Computed values

monoclinic Sr2MgAg3 [Cm, monoclinic] / DFT-r2SCAN / states at the Fermi level 0.49 per eV per atom
La6CoRuIn2 [Fm-3m] / DFT-r2SCAN / mean Bader basin volume (La) 27.2 Å³ / mean Bader basin volume (Co) 19.9 Å³ / mean Bader basin volume (Ru) 25.3 Å³ / mean Bader basin volume (In) 51.3 Å³
tetragonal BaCu6Sn2 [P4/mmm, tetragonal] / DFT-r2SCAN / width of hyperbolic range 0.00 eV / mean interband ε2 from 800 to 2500 nm 35
hexagonal YRh6Ge4 [P-6m2, hexagonal] / DFT-r2SCAN / absorption of a small sphere in water (400 to 700 nm) 14 μm²/μm³ / absorption of a small sphere in water (700 to 1350 nm) 4.5 μm²/μm³
tetragonal Co8Ir [I4/mmm, tetragonal] / DFT-r2SCAN / magnetic moment 1.78 μB/atom
monoclinic Yb(H2PO2)3 [C2/m, monoclinic] / r2SCAN+rVV10 / electron density of states mass 18 m_e / effective density of conduction states at 300 K 1.9e+21 per cm³ / distance to the next conduction band of its spin 0.13 eV / distance to the conduction bottom of the other spin 4.18 eV / hole density of states mass 14 m_e / effective density of valence states at 300 K 1.3e+21 per cm³
cubic SrNpF6 [Fm-3m, cubic] / r2SCAN+U / other spins edge below the valence band top 2.80 eV / other spins edge above the conduction band bottom 0.24 eV
cubic BaPtP [P213, cubic] / DFT-r2SCAN / elastic constant (C11) 119 GPa / elastic constant (C12) 71.9 GPa / elastic constant (C44) 41.7 GPa
NiPtO2 [R-3m] / r2SCAN+U / resistivity times mean free path along worst axis 12.0 ×10⁻¹⁶ Ω m² / spin polarisation of current 31 %
rhombohedral FeV3(PO4)6 [R3, rhombohedral] / r2SCAN+U / electrons per atom (filled shells, O 2p) 4.9 / band centre from the valence band top (filled shells, O 2p) -3.09 eV
monoclinic In5GaS6 [P21/m, monoclinic] / DFT-r2SCAN / formation energy -0.64 eV/atom
hexagonal Sc4InGeN2 [P-6m2, hexagonal] / DFT-r2SCAN (remark: metallic, and in good metals electrons carry most of the heat) / bulk over shear modulus 1.46 / longitudinal sound speed 6.70 km/s / transverse sound speed 4.01 km/s / mean sound speed 4.44 km/s / Debye temperature 522 K / minimum lattice thermal conductivity 1.3 W/(m K)
Pt3Sb2 [Ibam] / DFT-r2SCAN / mean Bader basin volume (Pt) 20.0 Å³ / mean Bader basin volume (Sb) 18.3 Å³
tetragonal SmOsSi3 [I4mm, tetragonal] / DFT-r2SCAN / states at the Fermi level 0.35 per eV per atom
Ti10In3Sb3 [P-62m] / DFT-r2SCAN / unscreened plasma energy of free electrons 1.95 eV / least unscreened plasma energy over polarisations 1.54 eV / lowest plasmon 16.50 eV / plasmonic quality −ε1/ε2 at 633 nm 0.16 / sunlight absorbed by an opaque piece 46 % / daylight through a 10 nm film 30 %
Mg5In [P-62m] / DFT-r2SCAN / absorption of a small sphere in water (400 to 700 nm) 4.8 μm²/μm³ / absorption of a small sphere in water (700 to 1350 nm) 1.3 μm²/μm³
orthorhombic ordered Hf0.5Ti1.5Sb [Pmc21, orthorhombic] / DFT-r2SCAN / field gradient Vzz (Hf) 8.71 ×10²¹ V/m² / field gradient's asymmetry (Hf) 0.74 / quadrupole coupling size (Hf) 710 MHz / highest NQR line (Hf) 143 MHz
orthorhombic RuIr [Pmmn, orthorhombic] / DFT-r2SCAN / resistivity times mean free path along worst axis 5.76 ×10⁻¹⁶ Ω m²
orthorhombic C4H8N2O4 [Pbca, orthorhombic] / r2SCAN+rVV10 / electron mass (along b) 1.8 m_e / electron mass (along a) 3.3 m_e / electron mass (along c) 10 m_e
monoclinic Li2CoO3 [C2/m, monoclinic] / r2SCAN+U shifted to the HSE06 gap / onset of direct absorption at 1 per μm 2.87 eV / computed onset above band gap 0.05 eV / onset of direct absorption at 10 per μm 3.20 eV / direct absorption at 589 nm 0.00 per μm / efficiency of an ideal solar cell 0.5 μm thick by direct absorption 6.0 %
tetragonal TiMnAl6 [P4/mmm, tetragonal] / DFT-r2SCAN / states at the Fermi level per eV per atom of its element (Ti 3d) 0.83 / states at the Fermi level per eV per atom of its element (Mn 3d) 0.65 / states at the Fermi level per eV per atom of its element (Al 3p) 0.086
C14N4Cl4F6 [P-1] / r2SCAN+rVV10 shifted to the HSE06 gap / refractive index at long wavelengths 1.93 / electronic permittivity 3.73 / refractive index at 589 nm 2.08 / birefringence at long wavelengths 0.664 / birefringence at 589 nm 0.899 / Abbe number 6.1
monoclinic Fr3(HSeO4)(SeO4) [Cm, monoclinic] / r2SCAN shifted to the HSE06 gap / refractive index at 589 nm (perpendicular to the ab plane) 1.65 / refractive index at 589 nm (along b) 1.67 / refractive index at 589 nm (along a) 1.69
orthorhombic CrTa2O5N [Cmmm, orthorhombic] / r2SCAN+U / electron mass (along a) 0.71 m_e / electron mass (along c) 0.87 m_e / electron mass (along b) 1.8 m_e